Calculated properties

Q: What does RPBE ΔSCF on r²SCAN+rVV10 geometries give for a C atom (in C5MoO5; bonded to O and Mo; one of 5 alike) of the adsorbed product of the step Mo(CO)6 → Mo(CO)5* + CO* on bare Al(111) (coverage 0.91 per nm²) (remark: not checked against measurements; the product may have lower forms)?
A: The C 1s core-level shift (work function of the adsorbate-free surface added) with respect to C bound to O and Mo in gaseous molybdenum hexacarbonyl is -3.02 eV.

Task: estimate the RPBE on r²SCAN+rVV10 geometries result for a (001)-oriented ferroelectric Hf₀.₅Zr₀.₅O₂ film (Pca2_1) sandwiched between short-circuited TaN(001) electrodes (8 cation monolayers, chemically ordered, rocksalt TaN epitaxially strained to the ferroelectric, atomically sharp interfaces, monodomain, P referenced to the Fm-3m fluorite phase) (remark: the same calculation in r2SCAN+rVV10 missed its lab check; the electrode is strained by up to 6.9%; includes any change in the interface's bonding).
Answer: switching-induced shift of the electron injection barrier (P away from minus toward the electrode) 0.27 eV

Task: estimate the transition-state theory on rev-vdW-DF2//r²SCAN+rVV10 result for the reaction [C2H5O]* + MoCl5 → Cl* + [C2H5O]MoCl4 at a full inhibitor layer of ethanol (bound by EtOH + OH* → C2H5O* + H2O; 3.4 per nm²) on model native oxide of Mo: a-MoO₃, 4.1 OH nm⁻² (1.46 nm² periodic slab, gas held at 10 Pa) (remark: not checked against measurements; from a constrained structure, not a true saddle; in the adsorbed product the ligand only bridges to the surface; one patch of a glass that a learned potential made; the products lie above the transition state; with estimated vibrations).
Answer: log10 of the net rate per site in s⁻¹ at 250 °C, ignoring competing reactions 3.9, log10 of the net rate per site in s⁻¹ at 400 °C, ignoring competing reactions 3.1 and log10 of the net rate per site in s⁻¹ at 550 °C, ignoring competing reactions 2.6

Q: What does harmonic transition-state theory on rev-vdW-DF2 give for the reaction Ru(cymene)(chd)* → Ru(cyclo[C(C(CH3)2)CHCHC(CH3)CHCH])(chd)* + H* on Ru(0001) precovered with 10.1 H per nm² (1.59 nm² cell, chd: 1,3-cyclohexadiene, cymene: p-cymene) (remark: this method missed its lab check on clean surfaces' barriers; the search may have missed a lower arrangement of the layer; any barrier to entering the layer is left out; may be too fast, as any rise to the separated fragments isn't counted)?
A: The log₁₀ of the reaction probability per gas-surface collision at 300 °C, without blocking by the layer is 0.0.

Task: estimate the r²SCAN+rVV10 result for initially clean bixbyite In₂O₃(111) after adsorption of 3.4 HBr/nm² (cell area 1.78 nm²).
Answer: E_v of the slab's upper half relative to E_vac -7.20 eV and LUMO energy of the top half of the slab with respect to the vacuum level -5.84 eV

Task: estimate the r²SCAN+rVV10 result for a 3-atom aluminum nucleus on clean TiN(111) (Ti-terminated) (most stable cluster geometry obtained, surface reaction not included) (remark: this method missed its lab check; the slab's magnetism may be an artefact).
Answer: −E_form per atom of the adsorbed cluster, relative to isolated adatoms (positive = stable) 0.42 eV, energy to remove one atom from the cluster as an isolated adatom 0.92 eV, formation energy per atom with respect to bulk metal -0.50 eV and average binding energy per atom of the supported cluster, free-atom reference (positive = bound) 4.24 eV

Q: What does r²SCAN+rVV10 give for one He atom on free-standing monolayer 1H-MoS2 with one Mo vacancy (at the transition state for permeation)?
A: The max. harmonic vib. freq. of the guest (frozen host) is 599 1/cm, the 2nd highest harmonic vibrational frequency of the guest (sheet fixed) is 589 1/cm and the imaginary frequency along the reaction coordinate with the sheet fixed is 298 1/cm.

Task: estimate the scalar-relativistic MP2 result for an isolated pair of neutral Si and Te atoms (lowest electronic state found, head-on collision, by centre-of-mass energy) (remark: not checked against measurements).
Answer: r_min at 1000 eV 0.558 Å and r_min at 3000 eV 0.3752 Å